Computed values

| formula | system | theory | remark | result |
|---|---|---|---|---|
| neutral aqueous hydrolysis of Si(OSiH3)F2–OSiH3 (a cluster mimicking SiO2) at the Si–O bond | no additional explicit waters, 1 M etchant, direct pathway without adduct formation | ωB97M-V/SMD//B3LYP-D4 | this method missed its lab check | Gibbs energy barrier at 25 °C (largest rise from the reactants or any minimum reached first) 126.0 kJ/mol; log10 of the Eyring rate per bond in s⁻¹ (25 °C, in pure water) -9.3 |
| the aqueous cleavage of the Si-O bond of Si(C6H5)(OH)2-OSiH3 (a cluster model of a low-k film or a silane's monolayer) by water | 3 further explicit waters, in pure water, an alternative to the lowest path found, associative path | ωB97M-V/C-PCM//B3LYP-D4 | this method missed its lab check | Gibbs energy barrier at 25 °C (largest rise from the reactants or any minimum reached first) 99.5 kJ/mol |
| aqueous cleavage of the Si-Si bond of SiF3-SiH2BH3⁻ (a cluster model of boron-doped silicon) by F⁻ | with 3 extra explicit water molecules and 1 M etchant, via an associative route | DLPNO-CCSD(T)/CBS//B3LYP-D4 plus ωB97M-V/SMD solvation | this method missed its lab check; continuum solvation is poor at so high a charge; a lower path may exist | Gibbs energy barrier at 25 °C (largest rise from the reactants or any minimum reached first) 140.1 kJ/mol; log10 of the Eyring rate per bond in s⁻¹ (25 °C, 1 mol/L of etchant) -11.8 |
| the aqueous cleavage of the Si-O bond of Si(CH3)(OH)2-OSi(OH)3 (a cluster model of a low-k organosilicate) by H2PO4⁻ | 3 further explicit waters, etchant at 1 mol/L, associative path | PBE0-D3(BJ)/SMD//B3LYP-D4 | this method missed its lab check | Gibbs energy barrier at 25 °C (largest rise from the reactants or any minimum reached first) 86.5 kJ/mol; log10 of the Eyring rate per bond in s⁻¹ (25 °C, 1 mol/L of etchant) -2.4 |
| the aqueous oxidation of the Ge-Si bond of GeH2(OH)-SiH3 (a cluster model of SiGe) by H2O2 with F⁻ | 3 further explicit waters, etchant at 1 mol/L, its parts already together, an alternative to the lowest path found, multistep oxidation | ωB97M-V/C-PCM//B3LYP-D4 | this method missed its lab check; rough, as a constrained structure stands in for a saddle; ωB97M-V's barriers for Ge and SiGe are far above those from measured etch rates | Gibbs energy barrier at 25 °C (largest rise from the reactants or any minimum reached first) 79.7 kJ/mol |
| aqueous-phase reaction of H2O with SiH2(SiH3)-SiH3 (Si cluster model) that breaks the Si-Si bond | extra explicit H2O: 2, medium: pure water, mechanism: direct with no adduct | LC-ωPBE-D3(BJ)/SMD//B3LYP-D4 | this method missed its lab check | Gibbs energy barrier at 25 °C (largest rise from the reactants or any minimum reached first) 163.8 kJ/mol; log10 of the Eyring rate per bond in s⁻¹ (25 °C, in pure water) -15.9 |
| Si–O bond cleavage in Si(OH)2F-OSi(OH)3 (a cluster model of SiO2) by HF in aqueous solution | with 6 extra explicit water molecules and 1 M etchant, via an associative route | ωB97M-V/C-PCM//B3LYP-D4 | this method missed its lab check | Gibbs energy barrier at 25 °C (largest rise from the reactants or any minimum reached first) 40.9 kJ/mol; log10 of the Eyring rate per bond in s⁻¹ (25 °C, 1 mol/L of etchant) 5.6 |
| Ge–H bond oxidation in GeH(GeH3)2-H (germanium cluster model) by aqueous Cl2 | 3 extra explicit waters, c(etchant) = 1 mol/L, oxidation in one step | r²SCAN-D4/SMD//B3LYP-D4 | this method missed its lab check; rough, as its top isn't a saddle; ωB97M-V's barriers for Ge and SiGe are far above those from measured etch rates | Gibbs energy barrier at 25 °C (largest rise from the reactants or any minimum reached first) 33.0 kJ/mol; log10 of the Eyring rate per bond in s⁻¹ (25 °C, 1 mol/L of etchant) 7.0 |
| the aqueous cleavage of the Si-N bond of SiF3-NHSiH3 (a cluster model of silicon nitride) by HF2⁻ | 2 further explicit waters, etchant at 1 mol/L, associative path | ωB97M-V/C-PCM//B3LYP-D4 | this method missed its lab check; a deeper minimum may come first, from which it would be higher; ωB97M-V's Si-N barriers are far below those from measured etch rates | Gibbs energy barrier at 25 °C (largest rise from the reactants or any minimum reached first) 26.4 kJ/mol; log10 of the Eyring rate per bond in s⁻¹ (25 °C, 1 mol/L of etchant) 8.2 |
| the aqueous cleavage of the Si-C bond of SiF3-CH=CH2 (a cluster model of a low-k film, as made or after a plasma) by water | 3 further explicit waters, in pure water, associative path | r²SCAN-D4/SMD//B3LYP-D4 | this method missed its lab check | Gibbs energy barrier at 25 °C (largest rise from the reactants or any minimum reached first) 92.9 kJ/mol; log10 of the Eyring rate per bond in s⁻¹ (25 °C, in pure water) -3.5 |
| Zn-O bond cleavage in Zn(OH)(H2O)2-OGa(OH)2(H2O) (a cluster model for In, Ga, Zn or Sn oxides such as IGZO or ITO) by aqueous H3PO4 | 3 additional explicit water molecules, 1 M etchant, pathway in which the metal first binds the incoming group | LC-ωPBE-D3(BJ)/SMD//B3LYP-D4 | this method missed its lab check; the metal has fewer neighbors than in many solids, so may react far more easily than its film; the metal may hold too few waters; ωB97M-V's barriers on metals are below measured ones; forms with a further bridge, which can be much lower, were left out | Gibbs energy barrier at 25 °C (largest rise from the reactants or any minimum reached first) 23.2 kJ/mol; log10 of the Eyring rate per bond in s⁻¹ (25 °C, 1 mol/L of etchant) 8.7 |
| oxidation of Si(SiH3)(OH)2-H at its Si-H bond by CH3C(O)OOH with added HF in aqueous solution (cluster model of Si) | 3 explicit H2O added, c(etchant) = 1 mol/L, etchant parts already associated, alternative path other than the lowest, one-step oxidation | r²SCAN-D4/SMD//B3LYP-D4 | this method missed its lab check | Gibbs energy barrier at 25 °C (largest rise from the reactants or any minimum reached first) 54.5 kJ/mol |
| the aqueous cleavage of the Hf-O bond of Hf(OH)3-OHf(OH)3 (a cluster model of HfO2) by HF2⁻ | 4 further explicit waters, etchant at 1 mol/L, a path on which the metal first binds the new group | ωB97M-V/SMD//B3LYP-D4 | this method missed its lab check; the metal has fewer neighbors than in many solids, so may react far more easily than its film; the metal may hold too few waters; ωB97M-V's barriers on metals are below measured ones; forms with a further bridge, which can be much lower, were left out | Gibbs energy barrier at 25 °C (largest rise from the reactants or any minimum reached first) 55.6 kJ/mol; log10 of the Eyring rate per bond in s⁻¹ (25 °C, 1 mol/L of etchant) 3.0 |
| Si-O bond cleavage in Si(C6H5)(OH)2-OSiH3 by HF2⁻ in water (cluster model of a low-k film or silane monolayer) | with 3 extra explicit water molecules and 1 M etchant, via an associative route | ωB97M-V/C-PCM//B3LYP-D4 | this method missed its lab check | Gibbs energy barrier at 25 °C (largest rise from the reactants or any minimum reached first) 51.8 kJ/mol; log10 of the Eyring rate per bond in s⁻¹ (25 °C, 1 mol/L of etchant) 3.7 |
| aqueous oxidation of the Si-P bond of SiH2(OH)-PH2 (a cluster model of phosphorus-doped silicon) by H2O2 with F⁻ | stepwise oxidation, alternative to the lowest path found, 3 added explicit waters, 1 M preassembled etchant | ωB97M-V/C-PCM//B3LYP-D4 | this method missed its lab check | Gibbs energy barrier at 25 °C (largest rise from the reactants or any minimum reached first) 78.4 kJ/mol |
| Al–P bond cleavage in AlCl2(H2O)-PH2 (a cluster model of AlP) by HCl in aqueous solution | with 3 extra waters treated explicitly, 1 mol L⁻¹ preassembled etchant, metal first coordinates the incoming group | r²SCAN-D4/SMD//B3LYP-D4 | this method missed its lab check; the metal has fewer neighbors than in many solids, so may react far more easily than its film; the metal may hold too few waters; ωB97M-V's barriers on metals are below measured ones | Gibbs energy barrier at 25 °C (largest rise from the reactants or any minimum reached first) 53.6 kJ/mol; log10 of the Eyring rate per bond in s⁻¹ (25 °C, 1 mol/L of preassociated etchant) 3.4 |
| the aqueous cleavage of the Ge-H bond of Ge(GeH3)3-H (a cluster model of germanium) by water (helped by NH3) | 3 further explicit waters, etchant at 1 mol/L, direct path with no adduct | PBE0-D3(BJ)/SMD//B3LYP-D4 | this method missed its lab check; ωB97M-V's barriers for Ge and SiGe are far above those from measured etch rates | Gibbs energy barrier at 25 °C (largest rise from the reactants or any minimum reached first) 136.1 kJ/mol; log10 of the Eyring rate per bond in s⁻¹ (25 °C, 1 mol/L of etchant) -11.1 |
| wet-etch step in which aqueous HF2⁻ with NH4⁺ cleaves the Ge-Ge bond of Ge(OH)3-GeH3 (cluster model of Ge) | 1 M pre-complexed etchant, +3 explicit H2O, associative route | LC-ωPBE-D3(BJ)/SMD//B3LYP-D4 | this method missed its lab check; ωB97M-V's barriers for Ge and SiGe are far above those from measured etch rates | Gibbs energy barrier at 25 °C (largest rise from the reactants or any minimum reached first) 163.0 kJ/mol; log10 of the Eyring rate per bond in s⁻¹ (25 °C, 1 mol/L of preassociated etchant) -15.8 |
| the aqueous cleavage of the Ge-Ge bond of GeH2(OH)-GeH3 (a cluster model of germanium) by water (helped by NH3) | 3 further explicit waters, etchant at 1 mol/L, associative path | PBE0-D3(BJ)/SMD//B3LYP-D4 | this method missed its lab check; ωB97M-V's barriers for Ge and SiGe are far above those from measured etch rates | Gibbs energy barrier at 25 °C (largest rise from the reactants or any minimum reached first) 107.2 kJ/mol; log10 of the Eyring rate per bond in s⁻¹ (25 °C, 1 mol/L of etchant) -6.0 |
| breaking of the Ge-O bond in a cluster model of SiGe oxide, Ge(OH)3-OSiH3, on reaction with HF in the aqueous phase | with 2 extra explicit water molecules and 1 M etchant, via an associative route | PBE0-D3(BJ)/SMD//B3LYP-D4 | this method missed its lab check | Gibbs energy barrier at 25 °C (largest rise from the reactants or any minimum reached first) 36.6 kJ/mol; log10 of the Eyring rate per bond in s⁻¹ (25 °C, 1 mol/L of etchant) 6.4 |
| reaction in water in which H2O2, acting with HF, oxidizes the Si–Ge bond of SiH(GeH3)2-GeH3 (a molecular model of SiGe) | 3 explicit H2O added, c(etchant) = 1 mol/L, etchant parts already associated, alternative path other than the lowest, one-step oxidation | ωB97M-V/C-PCM//B3LYP-D4 | this method missed its lab check; ωB97M-V's barriers for Ge and SiGe are far above those from measured etch rates | Gibbs energy barrier at 25 °C (largest rise from the reactants or any minimum reached first) 155.5 kJ/mol |
| neutral aqueous hydrolysis of SiH2(OH)-H at the Si–H bond | neat H₂O, 3 added explicit H₂O, direct route other than the lowest-lying one located, no intermediate adduct | ωB97M-V/C-PCM//B3LYP-D4 | this method missed its lab check | Gibbs energy barrier at 25 °C (largest rise from the reactants or any minimum reached first) 117.6 kJ/mol |
| wet chemical oxidation of the Si-Si bond of Si(OH)3-SiH(SiH3)2 (Si cluster model) with aqueous H2O2 | with 3 extra water molecules treated explicitly, 1 mol L⁻¹ etchant, oxidation via a multistep mechanism | r²SCAN-D4/SMD//B3LYP-D4 | this method missed its lab check | Gibbs energy barrier at 25 °C (largest rise from the reactants or any minimum reached first) 61.8 kJ/mol; log10 of the Eyring rate per bond in s⁻¹ (25 °C, 1 mol/L of etchant) 2.0 |
| H3PO4-induced scission of the Si–O linkage of SiF3-OH in the aqueous phase | with 3 extra explicit water molecules and 1 M etchant, via an associative route | ωB97M-V/SMD//B3LYP-D4 | this method missed its lab check; rough, as its top isn't a saddle | Gibbs energy barrier at 25 °C (largest rise from the reactants or any minimum reached first) 42.0 kJ/mol; log10 of the Eyring rate per bond in s⁻¹ (25 °C, 1 mol/L of etchant) 5.4; log10 of the second-order Eyring rate constant per bond in L mol⁻¹ s⁻¹ (25 °C, dilute limit) 5.4 |